First-principles data

formula, symmetry, system, functional, remark, result
the reaction Ta(CH3)Br4* → TaBr4* + CH3* on Al-terminated Al3Ta(110), -, -, harmonic transition-state theory on optB88-vdW//rev-vdW-DF2, the same calculation in rev-vdW-DF2 missed its lab check on barriers, "log10(k_1/s⁻¹), forward step, T = 200 °C 9.5; log10(k_1/s⁻¹), forward step, T = 300 °C 10.0; log10(k_1/s⁻¹), forward step, T = 400 °C 10.4; log10 of the backward rate constant in site⁻¹ s⁻¹ at 300 °C and unit coverages 0.6"
"freestanding Hf₀.₅Zr₀.₅O₂ membrane with (110) faces and 8 cation layers, derived from the monoclinic P21/c polymorph", -, "alternating Hf/Zr layers, 3 substitution(s) of 2 F for one O per 38 Å² cell on each side", r2SCAN+rVV10, not checked against measurements, cation sublattice layer spacing L7–L8 (L1 at the face with the higher vacuum level E_vac) 1.589 angstrom
niobium nitride NbN, Fm-3m, "under (111)[11-2] shear, all other stress components relaxed", DFT (r2SCAN), "in r2SCAN the structure is unstable, or nearly so, even before it's strained", initial shear modulus 133 GPa
unsupported (101) nanosheet comprising 8 cationic layers of orthorhombic Pca21-ZrO₂, -, "biaxially strained by -1.5%, bare surfaces, polar axis [001], surface polarity assigned as cut", r2SCAN+rVV10, "not checked against measurements; the film left that phase as it relaxed, and what it became depends on the search", "d_7,8 (cation layers numbered from the P+ surface) 1.581 angstrom"
single Sc atom on suspended single-layer 1H-MoSe₂ with one V_Se in the top face, -, -, RPBE on r2SCAN+rVV10 geometries, the same calculation in r2SCAN+rVV10 missed its lab check, "E_b at the lowest-energy site, relative to the free atom (positive = bound) 4.37 eV; transition-state energy for penetration relative to the free atom -0.43 eV; energy of the most strongly bound site measured from the adatom state on the pristine sheet -3.07 eV; energy of the penetration transition state referenced to the adatom on the pristine sheet 0.87 eV"
bare Cu(111), -, "reaction SiH2I2 → SiH2I* + I* at a full inhibitor layer of aniline (bound by aniline → C6H6N* + ½ H2; 5.4 per nm²), less one molecule per cell,, 1.48 nm² cell", r2SCAN+rVV10, not checked against measurements, "reaction energy with the products still adsorbed, referenced to the separated reactants -0.51 eV"
diamond cubic Si, Fd-3m, "interstitial H, charge 0, spin 1/2, about D3d symmetry, nucleus: Si with 1 H at 1.62 Å and 3 Si at 2.32 Å, with the most spin, mean of 2 alike", hybrid DFT (HSE06), this charge is never the stable one; probably depends on the cell's size, site spin magnetisation (Voronoi-cell integration) 0.159 electrons; local s-channel spin population (PAW-sphere projection) 0.012 electrons; local p-channel spin population (PAW-sphere projection) 0.071 electrons; integrated d spin density inside the atomic PAW sphere -0.001 electrons
gaseous MoCl4(OtBu)⁻, -, "triplet, anion of: (tert-butoxo)tetrachloromolybdenum", PBE0-D3(BJ)//ωB97X-D3(BJ), "the singlet is spin-contaminated, so the true gap is probably about twice this", "singlet–triplet splitting ΔE_ST (singlet minus triplet, no ZPE) 0.34 eV"
amorphous In2O3, -, "In atom (bonded to 6 O; 3.99 Å from the defect) at interstitial H (charge -1; as a hydroxyl; nearest metals In at 2.6 Å, In at 2.7 Å, In at 2.8 Å, In at 2.9 Å and In at 3.0 Å)", DFT (r2SCAN), "such values missed their lab check, which had only other elements; a learned potential made the glass; metals trap two of the electrons, and in HSE06 such forms are almost never as stable as charge +1; includes a lasting rearrangement of the glass", QCC C_Q for In-115 -189 MHz; EFG asymmetry parameter η 0.39
"hydroxylated wurtzite ZnO(0001), with 5.6 bridging OH per nm²", -, "Cl atom (in AlCl2; bonded to Al) of the adsorbed product of the step O-H* + AlCl3 → O-AlCl2* + HCl, coverage 0.92 per nm²", r2SCAN+rVV10, the slab has an unscreened polarization field; the product may have lower forms, length of the Cl–Al bond 2.12 angstrom; height z (z = 0 at the top heavy atom of the adsorbate-free surface) 3.4 angstrom
4H-SiC, -, "pair made of an aluminum-on-silicon substitution and the hydrogen interstitial, 4H polytype, charge -1, spin 1/2, on the quasi-cubic site of Si, about Cs symmetry, nucleus: Si with 4 C at 1.87 to 1.91 Å and 1 H at 1.94 Å, 1.94 Å from the atom with the most spin, mean of 2 alike", r2SCAN on HSE06 geometries, this charge is never the stable one; the isotropic part lacks core polarization, isotropic hyperfine interaction with the ²⁹Si nucleus -31.5 MHz; silicon-29 dipolar hyperfine coupling constant (A∥ − A_iso)/2 0.88 MHz
rearranged NH₂/NH-functionalized a-Si₃N₄ surface, -, "one impact of a neutral 50 eV Ar atom, incidence: normal, impact parameters: 1.12 Å (N, 4.2 Å deep) and 0.41 Å (Si, 5.2 Å deep), slab temperature: 0 K, depth origin: topmost host atom, positive downward", r2SCAN molecular dynamics, "one trajectory, not a mean; a learned potential made the glass", rise in potential energy 26.2 fs into the simulation 7.32 eV; rise in potential energy 31 fs into the simulation 13.92 eV; rise in potential energy 36.7 fs into the simulation 20.15 eV; rise in potential energy 59.3 fs into the simulation 28.00 eV; rise in potential energy 186.7 fs into the simulation 20.83 eV; rise in potential energy 312.6 fs into the simulation 11.75 eV
C₉₆H₅₄ model of a-C:H at 36 at% H, -, "one triplet O2 molecule, site of lowest insertion energy in one supercell, nearest atom of the unperturbed glass 2.17 Å from its center, tightest contact O–H 2.18 Å", r2SCAN+rVV10, not checked against measurements; the glass is a bond-switching model; the search can miss sites where the gas takes an electron or reacts, "insertion energy (from the gas phase, negative when bound) -0.06 eV; change in zero-point energy on dissolution 0.03 eV"
amorphous oxide with a metal composition of In:Ga:Zn = 1:1:4, -, "O atom (bonded to 4 Zn; 3.17 Å from the defect) at interstitial H (charge +1; as a hydroxyl; nearest metals Zn at 2.3 Å, Zn at 2.4 Å, Zn at 2.4 Å, In at 2.5 Å and Zn at 2.6 Å)", LAK on r2SCAN geometries, "such values missed their lab check; a learned potential made the glass; includes a lasting rearrangement of the glass; the sign means little, as η is near 1", ¹⁷O quadrupole coupling constant (C_Q) -2.16 MHz
the sublimation Cu4(C3H9O3P)4(O2CCF3)4(s) → Cu4(C3H9O3P)4(O2CCF3)4(g) (C3H9O3P has SMILES COP(OC)OC), -, "molecular crystal, space group P-1, 2 formula units per primitive cell, an ordered model of a disordered crystal", rev-vdW-DF2, "this method missed its lab check on differences between like compounds; probably too high, as the crystal has no thermal expansion or disorder; a very soft mode may overstate the entropy and pressure", "molar sublimation entropy Δ_subS_m(298 K, 1 bar) 361 J/(mol K)"
amorphous oxide with a metal composition of In:Ga:Zn = 10:1:1, -, "O atom (bonded to 4 In; 3.53 Å from the defect) at interstitial H (charge +1; as a hydroxyl; nearest metals In at 2.5 Å, In at 2.6 Å, In at 2.8 Å, In at 2.9 Å and In at 2.9 Å)", HSE06 on r2SCAN geometries, "such values missed their lab check; a learned potential made the glass; the structure isn't a minimum in HSE06; includes a lasting rearrangement of the glass; the sign means little, as η is near 1", ¹⁷O quadrupole coupling constant (C_Q) -2.52 MHz